Simulation summary

[r2SCAN meta-GGA] strontium metatantalate (SrTa2O6) (P4/mmm): vibrational free energy (50 K) = 62 meV/atom, vibrational free energy (100 K) = 60 meV/atom, vibrational free energy (200 K) = 49 meV/atom, vibrational free energy (298 K) = 30 meV/atom, vibrational free energy (600 K) = -64 meV/atom, vibrational free energy (1000 K) = -246 meV/atom
[r2SCAN meta-GGA] LaB2O4F (Pbca): vibrational free energy (50 K) = 100 meV/atom, vibrational free energy (100 K) = 98 meV/atom, vibrational free energy (200 K) = 89 meV/atom, vibrational free energy (298 K) = 74 meV/atom, vibrational free energy (600 K) = -3 meV/atom, vibrational free energy (1000 K) = -155 meV/atom
[r2SCAN meta-GGA] ordered Ba0.5Sr0.5MoO4 (I-4m2): vibrational free energy (50 K) = 63 meV/atom, vibrational free energy (100 K) = 60 meV/atom, vibrational free energy (200 K) = 45 meV/atom, vibrational free energy (298 K) = 23 meV/atom, vibrational free energy (600 K) = -83 meV/atom, vibrational free energy (1000 K) = -279 meV/atom
[r2SCAN+rVV10] Ba3Sb2S7 (C2/c): vibrational free energy (50 K) = 30 meV/atom, vibrational free energy (100 K) = 25 meV/atom, vibrational free energy (200 K) = 3 meV/atom, vibrational free energy (298 K) = -30 meV/atom, vibrational free energy (600 K) = -173 meV/atom, vibrational free energy (1000 K) = -423 meV/atom
[r2SCAN meta-GGA] tetragonal yttrium dicarbide: vibrational free energy (50 K) = 81 meV/atom, vibrational free energy (100 K) = 79 meV/atom, vibrational free energy (200 K) = 70 meV/atom, vibrational free energy (298 K) = 53 meV/atom, vibrational free energy (600 K) = -34 meV/atom, vibrational free energy (1000 K) = -202 meV/atom
[r2SCAN+U] KV(HPO3)2 (Cmc21): vibrational free energy (50 K) = 115 meV/atom, vibrational free energy (100 K) = 113 meV/atom, vibrational free energy (200 K) = 104 meV/atom, vibrational free energy (298 K) = 90 meV/atom, vibrational free energy (600 K) = 16 meV/atom, vibrational free energy (1000 K) = -130 meV/atom
[r2SCAN meta-GGA] copper thiophosphate (Cu3PS4) (I-42m): vibrational free energy (50 K) = 42 meV/atom, vibrational free energy (100 K) = 39 meV/atom, vibrational free energy (200 K) = 23 meV/atom, vibrational free energy (298 K) = -2 meV/atom, vibrational free energy (600 K) = -121 meV/atom, vibrational free energy (1000 K) = -336 meV/atom
[r2SCAN+rVV10] indium(III) selenide (In2Se3) (I41md): vibrational free energy (50 K) = 23 meV/atom, vibrational free energy (100 K) = 15 meV/atom, vibrational free energy (200 K) = -13 meV/atom, vibrational free energy (298 K) = -52 meV/atom, vibrational free energy (600 K) = -215 meV/atom, vibrational free energy (1000 K) = -492 meV/atom
[r2SCAN meta-GGA] SrCaZnP2 (Cmc21): vibrational free energy (50 K) = 33 meV/atom, vibrational free energy (100 K) = 29 meV/atom, vibrational free energy (200 K) = 11 meV/atom, vibrational free energy (298 K) = -18 meV/atom, vibrational free energy (600 K) = -148 meV/atom, vibrational free energy (1000 K) = -380 meV/atom
[r2SCAN meta-GGA] WFeSi (F-43m): vibrational free energy (50 K) = 51 meV/atom, vibrational free energy (100 K) = 49 meV/atom, vibrational free energy (200 K) = 39 meV/atom, vibrational free energy (298 K) = 20 meV/atom, vibrational free energy (600 K) = -77 meV/atom, vibrational free energy (1000 K) = -263 meV/atom
[r2SCAN meta-GGA] Zr2Cu2In (P42/mnm): vibrational free energy (50 K) = 27 meV/atom, vibrational free energy (100 K) = 24 meV/atom, vibrational free energy (200 K) = 4 meV/atom, vibrational free energy (298 K) = -28 meV/atom, vibrational free energy (600 K) = -167 meV/atom, vibrational free energy (1000 K) = -411 meV/atom
[r2SCAN+U] CoMn3O8 (P63mc): vibrational free energy (50 K) = 83 meV/atom, vibrational free energy (100 K) = 82 meV/atom, vibrational free energy (200 K) = 78 meV/atom, vibrational free energy (298 K) = 67 meV/atom, vibrational free energy (600 K) = 3 meV/atom, vibrational free energy (1000 K) = -135 meV/atom